an O vacancy with added S near the interface of amorphous La2O3 on amorphous SiO2, 1.8 Å into the amorphous La2O3 from interface 1 by r2SCAN meta-GGA (remark: one site in one model; a metastable level in HSE06; the glass itself may hold the carrier; the passivant doesn't stay bonded at the defect; the defect moves or rebonds away from this site; includes a wider rearrangement of the stack; an unsure charge correction; its depth differs with its charge; the same calculation in HSE06 missed its lab check) -> transition level above valence band of amorphous La2O3 (+6/+5) 2.94 eV